First-principles data

AgAl7 in P4/mmm was studied in PET-OMat-S (machine-learned potential), where its K0 equals 78 GPa. LaInGaAl2 in Cmcm was studied in DFT (r2SCAN), where its K0 equals 69 GPa. VMo2Co9 in P-3m1 was studied in SevenNet-l3i5 (machine-learned potential), where its K0 equals 276 GPa. Within PET-OMAD-S (machine-learned potential), SrAg2Te2 in I4/mmm is found to have a K0 of 50 GPa. Within MACE-MPA-0 (machine-learned potential), Ta2NbC2Si in I4mm is found to have a K0 of 216 GPa. Within DFT-PBEsol, CdY2Ag in P4/mmm is found to have a K0 of 69 GPa. Within optPBE-vdW, TiWNiAl in F-43m is found to have a K0 of 162 GPa. Within PET-OMat-S (machine-learned potential), K2AcSbTe4 in P2/m is found to have a K0 of 23 GPa. BaCa2Bi2 in P-3m1 was studied in PET-OMAD-S (machine-learned potential), where its K0 equals 27 GPa. Within DFT-PBEsol, SrLaCu2As2 in P-3m1 is found to have a K0 of 78 GPa. CaYS2 in R-3m was studied in DFT-PBEsol, where its K0 equals 80 GPa. InAl2P2As in P3m1 was studied in GFN1-xTB (tight binding), where its K0 equals 66 GPa.